When orthorhombic HfTe5 (Cmcm, #63) is calculated with PBE+D3(BJ), the Hill-averaged shear modulus GH is 12.32 GPa, the Hill-averaged Young's modulus is 32.07 GPa and the Hill-averaged Poisson ratio is 0.301.

When orthorhombic TiWSi4 (Amm2, #38) is calculated with PET-MAD-S 1.6 (machine-learned potential), the Hill-averaged shear modulus GH is 94.70 GPa and the Hill-averaged Young's modulus is 237.1 GPa.

We ran MACE-MPA-0 (machine-learned potential) on cubic Ba2RuSnO6 (Fm-3m, #225) and found that its Hill-averaged shear modulus GH is 69.10 GPa, its Hill-averaged Young's modulus is 175.9 GPa, its Hill-averaged Poisson ratio is 0.273, its polycrystalline longitudinal sound velocity is 5.667 km/s, its transverse sound velocity vt of the polycrystalline aggregate is 3.165 km/s and its elastic Debye temperature θD is 433.1 K.

We ran rigid-ion Morse (force field) on MgZnO2 (P3m1) and found that its Hill-averaged shear modulus GH is 34.33 GPa, its Hill-averaged Young's modulus is 94.85 GPa and its total energy with respect to the R3m structure is -21.87 meV/atom.

When hexagonal HfNb5N6 (P-6m2, #187) is calculated with PET-MAD-S 1.6 (machine-learned potential), the Hill-averaged shear modulus GH is 180.4 GPa, the Hill-averaged Young's modulus is 435.8 GPa, the single-crystal elastic constant C11 is 492.3 GPa, the single-crystal elastic constant C12 is 167.2 GPa, the single-crystal elastic constant C13 is 83.69 GPa and the single-crystal elastic constant C33 is 580.9 GPa.

We ran PET-OMat-S (machine-learned potential) on trigonal CrZrHfN3 (P3m1, #156) and found that its Hill-averaged shear modulus GH is 135.7 GPa, its Hill-averaged Young's modulus is 336.5 GPa, its single-crystal elastic constant C11 is 432.8 GPa, its single-crystal elastic constant C12 is 133.5 GPa, its single-crystal elastic constant C13 is 140.5 GPa and its single-crystal elastic constant C33 is 282.5 GPa.

We ran PBEsol on cristobalite-like BPO4 and found that its Hill-averaged shear modulus GH is 62.29 GPa, its Hill-averaged Young's modulus is 141.6 GPa, its single-crystal elastic constant C11 is 149.3 GPa, its single-crystal elastic constant C12 is -29.54 GPa and its single-crystal elastic constant C13 is 55.76 GPa.

We ran MACE-MPA-0 (machine-learned potential) on tetragonal Mg4MnO5 (I4/mmm, #139) and found that its Hill-averaged shear modulus GH is 91.65 GPa, its Hill-averaged Young's modulus is 225.0 GPa, its single-crystal elastic constant C11 is 287.7 GPa, its single-crystal elastic constant C12 is 47.57 GPa, its single-crystal elastic constant C13 is 92.00 GPa and its single-crystal elastic constant C33 is 203.4 GPa.

When VW2MoSi8 (P2/m) is calculated with PET-MAD-S 1.6 (machine-learned potential), the Hill-averaged shear modulus GH is 168.3 GPa, the Hill-averaged Young's modulus is 391.7 GPa, the Hill-averaged Poisson ratio is 0.164, the polycrystalline longitudinal sound velocity is 7.318 km/s, the transverse sound velocity vt of the polycrystalline aggregate is 4.641 km/s and the elastic Debye temperature θD is 644.8 K.

When Ag3Cl2Br (Immm) is calculated with PET-OMat-S (machine-learned potential), the Hill-averaged shear modulus GH is 7.94 GPa, the Hill-averaged Young's modulus is 22.36 GPa, the Hill-averaged Poisson ratio is 0.408, the polycrystalline longitudinal sound velocity is 2.985 km/s, the transverse sound velocity vt of the polycrystalline aggregate is 1.179 km/s and the elastic Debye temperature θD is 139.9 K.

When orthorhombic Hg3S2Se (Imm2, #44) (on the lattice of Cd3S2Se) is calculated with Stillinger-Weber (force field), the Hill-averaged shear modulus GH is 22.29 GPa, the Hill-averaged Young's modulus is 60.00 GPa, the Hill-averaged Poisson ratio is 0.346, the polycrystalline longitudinal sound velocity is 3.437 km/s, the transverse sound velocity vt of the polycrystalline aggregate is 1.669 km/s and the elastic Debye temperature θD is 189.1 K.

We ran SevenNet-l3i5 (machine-learned potential) on cubic Mn6IrCoN2 (Fm-3m, #225) and found that its Hill-averaged shear modulus GH is 34.57 GPa, its Hill-averaged Young's modulus is 94.54 GPa, its single-crystal elastic constant C11 is 159.4 GPa, its single-crystal elastic constant C12 is 98.21 GPa and its single-crystal elastic constant C44 is 37.52 GPa.

We ran PET-OMat-S (machine-learned potential) on trigonal Ge2Y2Te5 (P-3m1, #164) and found that its Hill-averaged shear modulus GH is 18.97 GPa, its Hill-averaged Young's modulus is 48.66 GPa, its single-crystal elastic constant C11 is 68.47 GPa, its single-crystal elastic constant C12 is 26.86 GPa, its single-crystal elastic constant C13 is 22.29 GPa and its single-crystal elastic constant C33 is 57.89 GPa.

When chalcopyrite CdSnSb2 is calculated with PET-OMAD-S (machine-learned potential), the Hill-averaged shear modulus GH is 21.19 GPa, the Hill-averaged Young's modulus is 54.91 GPa, the single-crystal elastic constant C11 is 64.23 GPa, the single-crystal elastic constant C12 is 36.06 GPa, the single-crystal elastic constant C13 is 35.23 GPa and the single-crystal elastic constant C33 is 61.72 GPa.

When NbTaSi2 (Pmmm) is calculated with PET-OMat-S (machine-learned potential), the Hill-averaged shear modulus GH is 76.18 GPa, the Hill-averaged Young's modulus is 198.1 GPa, the Hill-averaged Poisson ratio is 0.300, the polycrystalline longitudinal sound velocity is 5.568 km/s, the transverse sound velocity vt of the polycrystalline aggregate is 2.976 km/s and the elastic Debye temperature θD is 393.4 K.

When rhombohedral MgZnSe2 (R3m, #160) is calculated with PBEsol, the Hill-averaged shear modulus GH is 19.87 GPa, the Hill-averaged Young's modulus is 53.19 GPa, the single-crystal elastic constant C11 is 87.02 GPa, the single-crystal elastic constant C12 is 40.34 GPa and the single-crystal elastic constant C13 is 35.64 GPa.